Computed values

| compound | system | functional | remark | result |
|---|---|---|---|---|
| (V_O + H) complex near the interface of an amorphous Al2O3 layer on SnO(001) | depth in SnO = 2.7 Å, relative to interface 1 | r2SCAN+rVV10 | one site in one model; the passivant doesn't stay bonded at the defect; its depth differs with its charge; this method missed its lab check | O-H bond length (charge state +3) 0.981 Å; harmonic O-H stretch wavenumber (charge state +3) 3413 cm-1; anharmonic O-H stretch wavenumber (charge state +3) 3136 cm-1; harmonic O-D stretch wavenumber (charge state +3) 2484 cm-1; anharmonic O-D stretch wavenumber (charge state +3) 2339 cm-1 |
| near-interfacial O-DB (backed by 2 Hf, H added) in the amorphous HfO2/1L-MoS2 stack | at a depth of 1.2 Å in amorphous HfO2 from interface 1 | r2SCAN+rVV10 | one site in one model; this method missed its lab check | O-H bond length (charge state 0) 0.964 Å; harmonic O-H stretch wavenumber (charge state 0) 3702 cm-1; anharmonic O-H stretch wavenumber (charge state 0) 3479 cm-1; harmonic O-D stretch wavenumber (charge state 0) 2695 cm-1; anharmonic O-D stretch wavenumber (charge state 0) 2577 cm-1 |
| C_O + H near the interface of amorphous SiO2 on amorphous InGaZnO4 | at a depth of 1.2 Å in amorphous SiO2 from interface 1 | r2SCAN meta-GGA | one site in one model; the passivant doesn't stay bonded at the defect; this method missed its lab check | O-H bond length (charge state +5) 0.998 Å; harmonic O-H stretch wavenumber (charge state +5) 3080 cm-1; anharmonic O-H stretch wavenumber (charge state +5) 2705 cm-1; harmonic O-D stretch wavenumber (charge state +5) 2242 cm-1; anharmonic O-D stretch wavenumber (charge state +5) 2048 cm-1 |